Calculated properties

La2NiGa10 (I4/mmm) / DFT-r2SCAN / heat of formation: -0.54 eV/atom
SbS (P-3m1) / r2SCAN+rVV10 / heat of formation: -0.19 eV/atom